crystal  system  functional  remark  mean bond length of O bound to 2 cations (at the face with the higher vacuum level) [Å]  mean Bader charge of O bound to 2 cations (at the face with the higher vacuum level) [e]  mean bond length of O bound to 3 cations (at the face with the higher vacuum level) [Å]  mean Bader charge of O bound to 3 cations (at the face with the higher vacuum level) [e]
free-standing Hf0.5Zr0.5O2 slab (parent phase: monoclinic P21/c, orientation: (110), cation layers: 8)  alternate-plane Hf/Zr ordering, ε_biaxial = -3%, bare surfaces  r2SCAN+rVV10  not checked against measurements  1.98  -1.24  2.08  -1.30